GGA-PBEsol run on cubic Nb6PtAu [Pm-3, #200], (001)-plane biaxial strain: -0.8% finished: computed energy gap = 0.00 eV